Computed values

Task: estimate the r2SCAN meta-GGA result for MgPdSn (Pnma, #62).
Answer: share of sunlight that a flat surface absorbs 34 %, plasmonic quality −ε1/ε2 at 633 nm 1.29, reflectance at 633 nm 72 %, transmittance of daylight through a film 10 nm thick 53 %, contrast of the reflectance between polarisations at 633 nm 7 points and ratio of the second-greatest to the greatest of the three principal plasma energies 0.94

Q: What does r2SCAN meta-GGA give for WFeP (Pnma, #62)?
A: The volume is 11.9 Å³ per atom.

Q: What does r²SCAN+rVV10 give for RaPb2F6 (I4/mmm, #139)?
A: The volume is 18.4 Å³ per atom.

Task: estimate the r2SCAN meta-GGA result for NaBaIrH6 (F-43m, #216).
Answer: largest coupling of a longitudinal thickness vibration 6.9 %, largest longitudinal piezoelectric strain coefficient 22.5 pC/N, largest longitudinal piezoelectric stress coefficient 0.57 C/m², largest longitudinal piezoelectric voltage coefficient 222.0 mV m/N, hydrostatic piezoelectric coefficient 0.0 pC/N and largest piezoelectric shear coefficient 39.0 pC/N

Task: estimate the rev-vdW-DF2 result for HfZrF8 (C2).
Answer: magnetic moment 0.00 μB per atom

Task: estimate the r²SCAN+rVV10 result for BaCu6P2 (I4/mmm, #139).
Answer: volume 15.7 Å³ per atom

Q: What does r2SCAN meta-GGA give for TiTa2Re (Fm-3m, #225)?
A: The spin polarisation of the current, negative for the minority spin is 0.0 %, the lowest plasma frequency of any direction is 4.49 eV, the highest plasma frequency of any direction is 4.49 eV, the resistivity times mean free path is 12.3 10⁻¹⁶ Ω m², the resistivity times mean free path, along the best axis is 12.3 10⁻¹⁶ Ω m² and the resistivity times mean free path, along the worst axis is 12.3 10⁻¹⁶ Ω m².

Task: estimate the r2SCAN meta-GGA result for PaTe (R-3m).
Answer: magnetic moment 0.00 μB per atom